* Sr3BaO3 in No. 46: WC (remark: doubtful: it includes the strain energy of another functional's geometry) energy per atom referenced to the R3m atomic arrangement 3.820 meV atom⁻¹
* ZnHgSe2 in No. 8, Pm-ordered, unlike-pair fraction 50%: PET-OMat-S (machine-learned potential) energy per atom referenced to the R3m atomic arrangement 0.024 meV atom⁻¹